## Hf4AlNbC6 [C2]
optB88-vdW results
remark: doubtful: it includes the strain energy of another functional's geometry
energy of mixing from Hf5NbC6 and Al5NbC6 in the C2/m structure: 52.94 meV/atom